First-principles data

We ran rev-vdW-DF2 on Sr₂MgPbS₄ (P2/m) and found that its electron effective mass is 0.36 electron masses.

When Pb₂Zn₂STe₃ (Pm) is calculated with WC, the electron effective mass is 0.14 electron masses.

We ran hybrid DFT (HSE06) on Fr₂MnCl₆ (Fm3̄m) and found that its electron effective mass is 1.32 electron masses.

When LaAgMo2O8 (I-4) is calculated with DFT (PBEsol), the electron effective mass is 1.56 electron masses.

When Ge2Bi2S5 (P-3m1) is calculated with DFT (LDA), the electron effective mass is 0.21 electron masses.

We ran BLYP on LiNbS₃ (R3c) and found that its electron effective mass is 0.77 electron masses.

We ran DFT (r2SCAN) on Cd₆S₂Te₃Se (P1) and found that its electron effective mass is 0.10 electron masses.

We ran DFT (r2SCAN) on AgCd₂GaSe₂S₂ (Fmm2) and found that its electron effective mass is 0.13 electron masses.

We ran DFT (PBEsol) on ZnTlAlSeS₂Te (P1) and found that its electron effective mass is 0.14 electron masses.

When Si3GeTe4I4 (P1) is calculated with rVV10 (remark: doubtful: it relaxed to a cell whose proportions differ from the given one's by over 8%), the electron effective mass is 0.13 electron masses.

We ran BEEF-vdW on Al3BN2P2 (P-4m2) (remark: doubtful) and found that its electron effective mass is 0.44 electron masses.

When BaCaGeS₄ (P2₁/m) is calculated with mTASK, the electron effective mass is 1.02 electron masses.

When Y₄O₄I₃Br (Cm) is calculated with r2SCAN+D3(BJ), the electron effective mass is 1.22 electron masses.

We ran DFT (r2SCAN) on InGaB₂N₄ (I4̄2m) and found that its electron effective mass is 0.28 electron masses.

When cesium dititanate (C2/m) is calculated with DFT (r2SCAN) (remark: doubtful), the electron effective mass is 3.63 electron masses.

When Pb₂Zn₂Se₃Te (Cm) is calculated with HSEsol (remark: doubtful), the electron effective mass is 0.24 electron masses.

We ran SG4 on CaLa₂ZrO₆ (R3) and found that its electron effective mass is 0.97 electron masses.

We ran PBEsol+D3(BJ) on MgP4O8 (P-1) (remark: doubtful) and found that its electron effective mass is 7.10 electron masses.

When Cd₄HgS₃Te₂ (R3m) is calculated with HISS, the electron effective mass is 0.13 electron masses.

We ran TASK on LiLa₂CuO₂S₂ (P4̄m2) (remark: doubtful) and found that its electron effective mass is 0.73 electron masses.

When Sr₂SbI (R3̄m) is calculated with DFT (LDA), the electron effective mass is 0.33 electron masses.

We ran LDA (VWN) on Ga2AlNP2 (I-4m2) and found that its electron effective mass is 0.14 electron masses.

We ran DFT (r2SCAN) on Cd₂Pb₂SSe₃ (P3m1) (remark: doubtful) and found that its electron effective mass is 0.60 electron masses.

When InGaAl₃P₅ (R3m) is calculated with DFT (r2SCAN), the electron effective mass is 0.36 electron masses.